According to DFT (r2SCAN), hexagonal RuO₃ [P6₃22, #182] has a Bader volume averaged over Ru sites of 9.1 Å^3 and a Bader volume averaged over O sites of 10.9 Å^3.